First-principles data

PET-OMAD-S (machine-learned potential) gives Cu2In3TlCl4Br4 [Amm2] a θ_D from elastic constants of 162.4 K.
r²SCAN predicts that the (110) surface of MnNi2Ga3 [P4/mmm] (7.7 Å film) has a magnetic moment of 0.53 Bohr magnetons per atom.
GGA-PBEsol gives PtV3S7Te [R3m] a magnetic moment of 0.20 Bohr magnetons per atom.
LDA gives the (010) surface plane of Ga3NPAs [Imm2] (7.4 Å film) an electron affinity (EA) of 4.89 eV.
r²SCAN predicts that the (101) surface of BaAl2Ge2 [I4/mmm] (4.0 Å film) (remark: doubtful: it includes the strain energy of another functional's geometry) has a specific surface energy of 0.77 J/m².
MACE-MPA-0 (machine-learned potential) gives a neutral tellurium antisite on the lead site (next to 3 S and 3 Te) in CdPb4STe4 [C2/m] (30-atom cell, from the pure elements) a defect formation energy of 1.65 eV.
GGA-PBEsol predicts that CuBaAs [P-6m2] has a calculated band-gap energy of 0.00 eV.
GGA-PBEsol predicts that ZnCr4V5 [P4/mmm] has a volume per atom of 12.2 A^3/atom.